We ran r2SCAN+D3(BJ) on barium incorporated on the sodium sublattice in NaLaOsH6 (sodium lanthanum osmium hydride) (F-43m) (on 1 of 8 sublattice sites) (remark: doubtful) and found that its total magnetization of the cell is 0.001 μB and its highest spin moment of any atom is 0.000 μB.

When RuTlF6 (ruthenium thallium fluoride) (R-3m) is calculated with SevenNet-0 (machine-learned potential), the compression modulus is 18 GPa.

Experimentally, Ni (Fm-3m) has a mean surface energy of 2.28 J/m² (crystal-vapor). When face-centered cubic Ni(111) (film thickness 12.0 Å) is calculated with EAM (force field), the surface energy γ is 1.62 J/m².

When TiTaRu2Al4 (P4mm) is calculated with r2SCAN meta-GGA, the a-axis lattice constant is 4.104 Å, the lattice constant c is 7.412 Å, the ρ is 7.167 g/cm^3, the mean nearest-neighbor separation is 2.673 Å and the average nearest-neighbor distance around Ru (CN = 12) is 2.714 Å.

When a neutral nickel-on-cobalt antisite in CoNi6Sb (cobalt nickel antimonide) (P4/mmm) (32-atom simulation cell) is calculated with DFT (PBEsol), the mean outward NN displacement Δr around the defect is 0.008 Å and the largest atomic shift in the host crystal is 0.012 Å.

We ran HSE06 hybrid DFT on the (001) facet of Ta2W intermetallic (I4/mmm) (film thickness 4.9 Å) (remark: doubtful) and found that its electronic density of states near the Fermi level (within about 0.2 eV) is 0.576 states/eV per atom.

When Mg2LaPd2 intermetallic (I4/mmm) is calculated with r2SCAN+SOC, the electronic density of states near the Fermi level (within about 0.2 eV) is 0.449 states/eV per atom.

We ran r2SCAN+D3(BJ)-ATM+SOC on a neutral gallium-on-magnesium antisite in MgGaSnN3 (magnesium gallium tin nitride) (Cc) (36-atom host supercell, chemical potentials taken from the elemental phases) (remark: doubtful: it includes the strain energy of another functional's geometry) and found that its E_form is 2.01 eV.

When Ba6Sr2Pd intermetallic (Fm-3m) is calculated with DFT (PBEsol), the theoretical gap between the highest occupied and lowest unoccupied levels is 0.000 eV.

When S substituting for Te (site 1 of 2) in Sc8SiAs3Te4 (R-3m) (1 in 8) is calculated with SG4, the electronic density of states near the Fermi level (within about 0.4 eV) is 0.396 states/eV per atom.

We ran HSE06 hybrid DFT on lithium incorporated on the copper sublattice (site 1 of 2) in Ba2YCu4O8 (barium yttrium copper oxide) (Cmmm) (with 12.5% lithium) and found that its electronic density of states near the Fermi level (within about 0.4 eV) is 0.138 states/eV per atom.

We ran r2SCAN meta-GGA on silicon incorporated on the zinc sublattice (12-fold site) in Zr3Zn3N (zirconium zinc nitride) (Fd-3m) (on 1 of 12 sublattice sites) and found that its substitution energy is -0.45 eV.